[HSE] GeScGaTe4 in I-4 (remark: doubtful: the cell and its end members may not have kept one structure): enthalpy of mixing ΔH_mix from the I-4 end members GeSc2Te4 and GeGa2Te4 = 14.76 meV per atom